When trigonal ordered InP0.5As0.5 (space group No. 156) is calculated with GW (G0W0@PBE), the calculated smallest direct gap is 0.587 eV.
We ran HSE06@PBE on orthorhombic HfO2 (space group No. 29) and found that its calculated smallest direct gap is 6.476 eV. When HfO2 (phase not stated) is measured, the smallest direct gap is 5.9 eV.
We ran HSE06@PBE on hexagonal ordered In0.5Ga0.5Se (space group No. 187) (biaxial ε_∥ = +1.6%, (0001) plane) and found that its calculated smallest direct gap is 0.914 eV.
We ran r2SCAN on Al2Se2ClBr (space group Pmm2) (+2.4% biaxial strain in the (001) plane, other dimensions held) and found that its calculated smallest direct gap is 1.956 eV.